Computed values

* Pca2_1 Hf0.5Zr0.5O2 (101) slab in vacuum (8 cation layers), polar axis c, Hf and Zr in alternate planes, with 1 × (O replaced by N on the positive face and H⁺ added on the negative face) per 37 Å² cell: r²SCAN+rVV10 (remark: not checked against measurements) interlayer relaxation between cation layers 7 and 8 relative to the bulk (numbered from the positive polar surface) -10.3 %